Calculated properties

1. BiK$_2$Rb in Fm$\bar{3}$m, Sr$_{\mathrm{Rb}}$ defect, on 1 of 8 sublattice sites: HSEsol (remark: doubtful) net spin moment of the cell 1 μB
2. HfTaS3Se, sheet: HISS (remark: doubtful) work function 5.18 eV
3. Al$_4$CoIr$_5$, (110)-oriented film, ≈8 Å thick, Co → Cu substitution at the outermost Co sites: DFT-r2SCAN work function 5.07 eV
4. CaPtAl in Pnma, (100) surface, 7.1 Å film: DFT-r2SCAN mean distance to the nearest neighbour 2.630 Å, distance between the film's outermost nuclei 6.056 Å, shortest distance between two atoms 2.413 Å
5. IrMgGe in P$\bar{6}$2m, (10$\bar{1}$0) surface plane, t$_{film}$ = 22.8 Å: DFT-PBEsol surface energy 1.73 J/m2
6. Cs2MgSn in Cmcm: vdW-DF (remark: doubtful: the gap is so narrow that the bands may be inverted) mean electron mass 0.13 m_e
7. AlYSi$_2$ in P$\bar{3}$m1: MACE-MPA-0 (machine-learned potential) lowest optical phonon at the zone centre (negative if imaginary) 91.12 cm⁻¹
8. FeY$_8$Sb$_3$Se$_4$ in R$\bar{3}$m: SG4 density of states within about 0.4 eV of the Fermi level 0.536 states/eV per atom
9. ZnRhHfSc in P4mm: DFT-PBEsol lowest optical phonon at the zone centre (negative if imaginary) 111.9 cm⁻¹
10. pyrite-type SnO$_2$, Mo$_{\mathrm{Sn}}$ defect, Mo doping level: 6.25%: DFT-r2SCAN lattice constant a 5.098 Å, mean distance from the doped site to its 6 nearest neighbours 2.045 Å, change in volume per atom -0.182 %
11. LaPtSbO6 in P312, (11-20) surface, 5.3 Å film: DFT-PBEsol calculated smallest direct gap 1.038 eV
12. Pd$_2$Sc$_3$ in R$\bar{3}$: r2SCAN+D3(BJ)-ATM+SOC density of states within about 0.4 eV of the Fermi level 1.012 states/eV per atom